Relaxed structures from a DFT study of Zr on Hf's site in HfO2 (Pca21)

They can include metastable forms and reference structures, such as a clean host or a free molecule. Learned potentials proposed many of the starting structures, and made any amorphous part.

A periodic cell (Hf47O96Zr, charge -1, net moment 1 μB), relaxed in HSE06:
144
Lattice="-5.2461 -10.0602 5.0588 -5.2461 5.0301 -10.1176 5.2461 -5.0301 -10.1176" pbc="T T T"
Hf -0.173 -1.161 -17.712
O -1.405 -4.838 -16.435
O -1.405 0.193 -16.438
O -0.704 -2.164 -15.887
Hf -2.447 -6.199 -15.162
Hf 0.171 -3.855 -15.174
Hf -2.451 -1.17 -15.17
O -3.834 -5.21 -13.91
O -1.212 -4.836 -13.905
O -3.838 -0.188 -13.906
O -1.216 0.188 -13.909
O -1.907 -7.197 -13.355
O -4.544 -2.861 -13.357
O 0.702 -2.864 -13.362
O -1.922 -2.168 -13.359
O -4.511 -7.866 -13.336
Hf -2.808 -8.882 -12.645
Hf -5.417 -6.214 -12.643
Hf -0.168 -6.206 -12.642
Hf -2.798 -3.855 -12.638
Hf 2.455 -3.859 -12.644
Hf -0.17 -1.174 -12.644
Hf -2.799 1.177 -12.628
O -4.035 -10.249 -11.373
O -1.409 -9.865 -11.38
O -4.034 -5.222 -11.378
O 1.203 -5.217 -11.379
O 3.804 -4.896 -11.402
O -1.413 -4.841 -11.379
O -4.036 -0.207 -11.379
O -1.402 0.177 -11.386
O -3.323 -7.898 -10.812
O -5.954 -7.193 -10.824
O -0.704 -7.193 -10.824
O -3.329 -2.868 -10.825
O 1.918 -2.869 -10.83
O -5.953 -2.176 -10.83
O -0.705 -2.171 -10.834
O -3.298 2.106 -10.785
Hf -2.455 -11.23 -10.119
Hf -5.079 -8.883 -10.109
Hf 0.171 -8.888 -10.113
Hf -2.454 -6.203 -10.112
Hf 2.79 -6.211 -10.105
Hf -5.088 -3.865 -10.108
Hf 0.168 -3.859 -10.115
Hf -2.455 -1.175 -10.114
Hf -5.076 1.166 -10.105
O -3.841 -10.25 -8.851
O -1.218 -9.871 -8.853
O -3.842 -5.222 -8.851
O 1.389 -5.226 -8.851
O -6.47 -4.855 -8.858
O 3.989 -4.86 -8.851
O -1.223 -4.838 -8.851
O -1.216 0.185 -8.859
O -3.839 -0.204 -8.845
O -6.458 0.177 -8.844
O -1.924 -12.227 -8.308
O -4.548 -7.891 -8.299
O 0.701 -7.884 -8.299
O -7.172 -7.2 -8.295
O -1.921 -7.191 -8.296
O 3.33 -7.212 -8.299
O -4.54 -2.871 -8.299
O 0.705 -2.866 -8.304
O -7.154 -2.185 -8.299
O -1.916 -2.171 -8.305
O -4.55 2.16 -8.29
Hf -0.179 -11.234 -7.58
Hf -2.798 -8.882 -7.586
Hf 2.454 -8.888 -7.579
Hf -5.424 -6.191 -7.585
Hf -0.17 -6.198 -7.582
Hf -2.793 -3.859 -7.584
Hf 2.457 -3.864 -7.593
Hf -5.42 -1.185 -7.578
Hf -0.169 -1.174 -7.589
Hf -2.799 1.171 -7.586
Hf -8.106 -3.852 -7.537
O -4.027 -10.251 -6.327
O 1.216 -10.249 -6.322
O -1.408 -9.836 -6.324
O -9.18 -5.378 -6.297
O -4.018 -5.224 -6.323
O 1.221 -5.217 -6.32
O -6.621 -4.825 -6.322
O -1.401 -4.833 -6.319
O -4.029 -0.189 -6.319
O -1.408 0.185 -6.334
O -0.725 -12.189 -5.792
O -3.325 -7.892 -5.773
O 1.919 -7.89 -5.767
O -5.946 -7.204 -5.782
O -0.697 -7.187 -5.767
O -8.529 -2.856 -5.773
O -3.322 -2.862 -5.777
O 1.923 -2.862 -5.769
O -5.929 -2.151 -5.754
O -0.698 -2.165 -5.775
O -3.328 2.166 -5.77
Zr 0.189 -13.944 -5.104
Hf -2.439 -11.236 -5.064
Hf -5.074 -8.891 -5.059
Hf 0.17 -8.886 -5.055
Hf -7.685 -6.212 -5.052
Hf -2.448 -6.201 -5.056
Hf -5.074 -3.859 -5.058
Hf -2.448 -1.172 -5.055
Hf 0.179 -3.849 -5.045
O -3.843 -10.253 -3.798
O -1.214 -9.873 -3.796
O -9.08 -5.237 -3.771
O -3.833 -5.216 -3.793
O -6.459 -4.843 -3.793
O -1.212 -4.841 -3.789
O -3.837 -0.192 -3.791
O -1.221 0.21 -3.804
O -4.542 -7.891 -3.258
O -1.916 -7.204 -3.256
O -1.91 -2.172 -3.256
O -1.92 -12.23 -3.247
O -7.16 -7.207 -3.229
O -4.537 -2.863 -3.24
O 0.707 -2.858 -3.232
Hf -2.792 -8.893 -2.539
Hf -5.418 -6.203 -2.525
Hf -0.178 -6.207 -2.52
Hf -2.789 -3.856 -2.52
Hf -0.17 -1.147 -2.518
O -4.028 -10.254 -1.269
O -1.414 -9.869 -1.264
O -4.039 -5.221 -1.262
O -1.42 -4.858 -1.255
O -3.327 -7.889 -0.76
O -5.964 -7.196 -0.733
O -3.334 -2.864 -0.721
O -0.706 -2.19 -0.711
Hf -2.458 -11.225 0.014
Hf -5.073 -8.875 -0.015
Hf -2.464 -6.225 0.025
O -3.87 -10.234 1.264
O -3.828 -5.187 1.263
O -4.506 -7.8 1.695

A periodic cell (Hf47O96Zr), relaxed in HSE06:
144
Lattice="-5.2461 -10.0602 5.0588 -5.2461 5.0301 -10.1176 5.2461 -5.0301 -10.1176" pbc="T T T"
Hf -0.169 -1.175 -17.701
O -1.406 -4.841 -16.441
O -1.407 0.189 -16.44
O -0.704 -2.169 -15.892
Hf -2.45 -6.203 -15.172
Hf 0.171 -3.857 -15.173
Hf -2.451 -1.174 -15.172
O -3.838 -5.22 -13.912
O -1.215 -4.841 -13.912
O -3.838 -0.189 -13.912
O -1.215 0.188 -13.911
O -4.537 -7.892 -13.355
O -1.917 -7.199 -13.364
O -4.541 -2.862 -13.364
O 0.705 -2.862 -13.364
O -1.918 -2.169 -13.363
Hf -2.793 -8.888 -12.642
Hf -5.417 -6.203 -12.642
Hf -0.17 -6.204 -12.643
Hf -2.793 -3.857 -12.643
Hf 2.451 -3.857 -12.645
Hf -0.17 -1.174 -12.643
Hf -2.794 1.173 -12.642
O -4.03 -10.25 -11.38
O -1.406 -9.872 -11.382
O -4.03 -5.22 -11.382
O 1.214 -5.219 -11.382
O -1.408 -4.842 -11.382
O 3.833 -4.848 -11.386
O -4.03 -0.19 -11.382
O -1.407 0.189 -11.382
O -3.325 -7.894 -10.83
O -5.95 -7.198 -10.834
O -0.704 -7.199 -10.834
O -3.327 -2.862 -10.834
O 1.921 -2.862 -10.834
O -5.95 -2.169 -10.835
O -0.703 -2.169 -10.834
O -3.327 2.168 -10.833
Hf -2.452 -11.234 -10.114
Hf -5.075 -8.887 -10.113
Hf 0.171 -8.887 -10.115
Hf -2.452 -6.204 -10.113
Hf 2.793 -6.206 -10.113
Hf -5.075 -3.857 -10.113
Hf 0.171 -3.857 -10.114
Hf -2.451 -1.174 -10.114
Hf -5.075 1.173 -10.113
O -3.838 -10.25 -8.852
O -1.215 -9.871 -8.854
O -3.838 -5.22 -8.853
O 1.408 -5.22 -8.853
O -6.461 -4.842 -8.853
O -1.214 -4.842 -8.853
O -3.837 -0.19 -8.853
O -6.461 0.187 -8.853
O -1.214 0.188 -8.853
O 4.028 -4.848 -8.85
O -1.918 -12.229 -8.304
O -4.542 -7.892 -8.304
O 0.705 -7.892 -8.306
O -7.164 -7.199 -8.304
O -1.918 -7.198 -8.303
O 3.329 -7.202 -8.304
O -4.541 -2.862 -8.305
O 0.706 -2.862 -8.305
O -7.163 -2.169 -8.305
O -1.917 -2.169 -8.304
O -4.541 2.167 -8.304
Hf -0.169 -11.231 -7.589
Hf -2.794 -8.886 -7.585
Hf 2.453 -8.888 -7.584
Hf -5.416 -6.204 -7.584
Hf -0.17 -6.204 -7.584
Hf -8.039 -3.857 -7.585
Hf -2.793 -3.857 -7.584
Hf 2.453 -3.858 -7.584
Hf -5.416 -1.174 -7.584
Hf -0.17 -1.174 -7.584
Hf -2.793 1.173 -7.584
O -4.031 -10.249 -6.323
O 1.216 -10.25 -6.324
O -1.407 -9.87 -6.324
O -9.274 -5.222 -6.324
O -4.03 -5.22 -6.323
O 1.216 -5.22 -6.323
O -6.653 -4.84 -6.323
O -1.406 -4.841 -6.324
O -4.029 -0.19 -6.324
O -1.407 0.189 -6.323
O -0.702 -12.223 -5.779
O -3.327 -7.892 -5.775
O 1.919 -7.893 -5.775
O -5.95 -7.198 -5.775
O -0.703 -7.198 -5.775
O -8.568 -2.86 -5.778
O -3.326 -2.863 -5.775
O 1.919 -2.862 -5.776
O -5.948 -2.167 -5.775
O -0.703 -2.169 -5.775
O -3.327 2.168 -5.775
Zr 0.165 -13.913 -5.057
Hf -2.454 -11.231 -5.056
Hf -5.076 -8.886 -5.055
Hf 0.171 -8.887 -5.055
Hf -7.699 -6.203 -5.054
Hf -2.451 -6.204 -5.055
Hf -5.075 -3.857 -5.055
Hf 0.171 -3.857 -5.055
Hf -2.451 -1.174 -5.055
O -3.837 -10.25 -3.794
O -1.216 -9.872 -3.795
O -9.081 -5.223 -3.789
O -3.838 -5.22 -3.794
O -6.46 -4.842 -3.794
O -1.214 -4.842 -3.794
O -3.838 -0.19 -3.794
O -1.215 0.188 -3.794
O -1.914 -12.233 -3.251
O -4.541 -7.893 -3.246
O -7.163 -7.2 -3.245
O -1.918 -7.199 -3.245
O -4.541 -2.862 -3.246
O 0.705 -2.862 -3.246
O -1.917 -2.17 -3.247
Hf -2.794 -8.887 -2.525
Hf -5.416 -6.204 -2.525
Hf -0.17 -6.204 -2.526
Hf -2.793 -3.858 -2.526
Hf -0.171 -1.175 -2.525
O -4.03 -10.25 -1.264
O -1.407 -9.872 -1.265
O -4.03 -5.22 -1.265
O -1.407 -4.842 -1.265
O -3.327 -7.893 -0.716
O -5.95 -7.198 -0.715
O -3.327 -2.863 -0.717
O -0.704 -2.169 -0.716
Hf -2.452 -11.234 0.005
Hf -5.075 -8.887 0.004
Hf -2.451 -6.204 0.003
O -3.838 -10.249 1.265
O -3.838 -5.22 1.264
O -4.541 -7.892 1.814
